When Rb4GaI5 (space group I4) is calculated with r²SCAN, the harmonic mean of the directional hole effective masses is 1.950 m_0.
When triclinic Si3GeS6Se2 (space group P1) is calculated with HSE06+D3(BJ), the harmonic mean of the directional hole effective masses is 1.434 m_0, the Voigt–Reuss–Hill shear modulus is 7.78 GPa, the polycrystalline Young's modulus (Hill) is 20.47 GPa, the highest phonon frequency at q = 0 for the cell used in the calculation is 611.0 cm-1, the E_mix (ref. Si2S3Se and Ge2S3Se, both Cm) is 2.405 meV atom⁻¹ and the Poisson's ratio (Voigt–Reuss–Hill average) is 0.315.
We ran r2SCAN+D3(BJ)-ATM on Ca2ZnO2Br2 (space group C2/m) (remark: doubtful) and found that its harmonic mean of the directional hole effective masses is 1.359 m_0.
When tetragonal ordered MgS0.4Te0.6 (space group I-4m2) is calculated with HSE (remark: doubtful), the harmonic mean of the directional hole effective masses is 0.584 m_0.